{"formula": "Cs2RbRuF6", "sg": "I4/m", "xc": "PET-OMat-S (machine-learned potential)", "Hill-averaged shear modulus GH [GPa]": 5.53, "modulus of elasticity (Hill average) [GPa]": 15.70, "elastic tensor component C11 [GPa]": 43.77, "elastic tensor component C12 [GPa]": 33.24, "elastic tensor component C13 [GPa]": 19.65, "elastic tensor component C33 [GPa]": 60.37}